DFT results

W [Im-3m], random distribution of Ta on the W sublattice, 12.0 defects per 100 lattice sites
functional: DFT-PBEsol
typical distance from Ta to the nearest Ta: 2.96 Å
typical distance from Ta to the nearest W: 2.73 Å
typical distance from W to the nearest W: 2.71 Å